At the hybrid DFT (HSE06) level, Ho-substituted polar orthorhombic Hf<sub>0.5</sub>Zr<sub>0.5</sub>O<sub>2</sub> with Ho on 12.5% of cation sites and 3.12% of the O sites vacant to compensate it (stress-free, one Hf<sub>14</sub>Zr<sub>14</sub>Ho<sub>4</sub>O<sub>62</sub> SQS, monodomain, 1 = long axis, 3 = polarization direction with fluorite as the nonpolar reference) (remark: not checked against measurements) shows a stress-form piezoelectric constant (e31) of -0.22 C m⁻², a stress-form piezoelectric constant (e32) of -1.00 C m⁻², a stress-form piezoelectric constant (e15) of 0.16 C m⁻² and a stress-form piezoelectric constant (e24) of 0.65 C m⁻².
At the DFT (LDA) level, Ag-substituted polar orthorhombic Hf<sub>0.5</sub>Zr<sub>0.5</sub>O<sub>2</sub> with Ag on 6.25% of cation sites and 4.69% of the O sites vacant to compensate it (stress-free, one Hf<sub>15</sub>Zr<sub>15</sub>Ag<sub>2</sub>O<sub>61</sub> SQS, monodomain, 1 = long axis, 3 = polarization direction with fluorite as the nonpolar reference) (remark: not checked against measurements) shows a stress-form piezoelectric constant (e31) of 0.53 C m⁻², a stress-form piezoelectric constant (e32) of -1.30 C m⁻², a stress-form piezoelectric constant (e15) of 0.27 C m⁻² and a stress-form piezoelectric constant (e24) of 0.94 C m⁻².